Simulation summary

Task: estimate the GW (G₀W₀@LDA) result for AgCuO [Cmme] (remark: doubtful: the step to a band edge, which was taken from another method's bands, may not hold here).
Answer: calculated smallest direct gap 0.955 eV

Q: What does PBEsol give for orthorhombic GaAl$_3$As$_4$ (gallium aluminum arsenide) [Amm2] (remark: doubtful: the k-mesh, or the interpolation on it, may be too coarse)?
A: The mean electronic relative permittivity is 10.49.